RPBE run on Al-terminated θ-CuAl2(001)/TiN(001) coincidence interface with Zn on the Al site, Γ = 1/0.72 atoms/nm², 1:4 interface supercell, twisted by 0°, TiN lattice strained 0.3% and 0.3% (remark: the same calculation in r2SCAN missed its lab check; an idealized interface, with no sites tried inside the TiN) finished: Rice-Wang change in the work of separation per solute atom (negative if embrittling) (solute on the CuAl2 fracture surface) = -0.31 eV
transition-state theory on HSE06-D3(BJ)//r2SCAN+rVV10 run on (111)A-oriented GaAs with a clean 2×2 surface, reaction Ga(C2H5)3(g) → Ga(C2H5)2* + C2H5* (dissociative adsorption; Ga(C2H5)2 goes to the As atom and C2H5 to the Ga atom) at two bonded surface atoms (bare Ga and bare As), 1.66 nm² surface cell (remark: r2SCAN+rVV10 missed its lab check on barriers) finished: log10 of the rate constant of crossing the barrier in s⁻¹ (from the adsorbed state, 400 °C) = 11.1, log10 of the rate constant of crossing the barrier in s⁻¹ (from the adsorbed state, 550 °C) = 11.3, log10 of the rate constant of crossing the barrier in s⁻¹ (from the adsorbed state, 700 °C) = 11.4
HISS run on 4H-SiC (P63mc), Zn on Si's site, on the hexagonal site of Si, net spin 2 μB at charge 0 and 1 μB at charge -1, in a metastable form at charge 0 and -1 (remark: the spin is unsure; such values missed their lab check) finished: emission width at 0 K (electron capture at charge 0) = 0.37 eV, emission width at 0 K (hole capture at charge -1) = 0.35 eV
HSE06 run on Sc on Hf's site near the interface of monoclinic HfO2(001) on amorphous SiO2, depth 1.1 Å into m-HfO2 measured from interface 2, 7 O neighbours (remark: one site in one model; shallow levels aren't counted) finished: stable charge with the Fermi level at the VBM of monoclinic HfO2 = 1 e, stable charge with the Fermi level at the CBM of monoclinic HfO2 = -1 e
HISS run on F_O in low-density a-InGaZnO4 (5.53 g/cm³), where the host O had one 1.85 Å bond to Ga and two bonds to Zn of 1.87 and 1.97 Å (remark: a learned potential made the glass; not checked against measurements; one site in one model; may include the glass's own relaxation) finished: Fermi level, counted upwards from the conduction band minimum, at which the ion takes two electrons and parts into a neutral O vacancy and a distant ion (charge +1) = 0.66 eV
harmonic transition-state theory on RPBE//rev-vdW-DF2 run on CCHC* → CHC* + C* step on the Si-terminated (210) surface of HfSi (axes b < c < a) (remark: the surface itself rearranges) finished: log10 of the backward rate constant in s⁻¹ (300 °C, per site at unit coverages) = 4.2
HSE06 run on zinc(II) oxide (ZnO), substitutional Cr impurity at the Zn site (Cr_Zn), charge +1, spin 3/2, about Cs symmetry, nucleus: O with 1 Cr at 1.89 Å and 3 Zn at 2.04 Å, 1.89 Å from the atom with the most spin finished: net p spin on the atom (in its PAW sphere) = 0.003 electrons
ωB97M-V/SMD//B3LYP-D4 run on the aqueous cleavage of the Si-O bond of Si(CH3)(OH)2-OSiH3 (a cluster model of a low-k organosilicate) by OH⁻, 2 further explicit waters, etchant at 1 mol/L, associative path (remark: this method missed its lab check) finished: gas-phase electronic part of the Gibbs energy barrier at 25 °C = 25.3 kJ/mol, continuum solvation part of the Gibbs energy barrier at 25 °C = 26.8 kJ/mol, zero-point part of the Gibbs energy barrier at 25 °C = -1.6 kJ/mol, thermal enthalpy part of the Gibbs energy barrier at 25 °C = -3.4 kJ/mol, entropic (-TΔS) part of the Gibbs energy barrier at 25 °C = 7.4 kJ/mol
optB88-vdW//rev-vdW-DF2 run on the reaction WH2Cp2(g) + 10 H2O2(g) → W(s) + 10 CO2(g) + 16 H2(g) (remark: this method missed its lab check, putting depositions too far uphill) finished: electronic reaction energy = -27.38 eV, reaction free energy with each gas at 1 bar (200 °C) = -38.62 eV, reaction free energy with each gas at 1 bar (300 °C) = -40.37 eV, reaction free energy with each gas at 1 bar (400 °C) = -42.14 eV
PBEsol run on (110)-oriented silicon with hydrogen surface termination outside the reaction site, band of the Si-H stretch of SiH bonded to three Si (3 modes per cell) beside the reacting site before the step SiHCl3(g) → SiHCl2* + Cl* (at two bonded surface atoms (bare Si and bare Si)), cell area 1.3 nm² finished: mean length of the stretching bonds = 1.509 Å
r2SCAN+rVV10 run on hydroxylated (001) face of monoclinic-phase HfO2 with bridge-bonded OH at an areal density of 7.6 nm⁻², gain peak (mostly the O-H stretch of OH bonded to two Hf; the lower in wavenumber of 2 such) in the infrared difference spectrum (after less before, reacting groups only, field normal to the surface, 20 cm-1 line width) of the step O-H* + O-MoO2Cl* → (O)2MoO2* + HCl (earlier: MoO2Cl2 binds at O-H and loses Cl as HCl), cell area 1.1 nm² (remark: such values missed their lab check in r2SCAN+rVV10; the product may have lower forms) finished: harmonic wavenumber = 3807 cm-1
CCSD(T)//ωB97X-D3(BJ) run on gas-phase dissociative ionization e⁻ + GaCl2(NMe3) → GaCl2 + NMe3⁺ + 2 e⁻ (remark: not checked against measurements) finished: thermochemical threshold energy at 0 K = 9.14 eV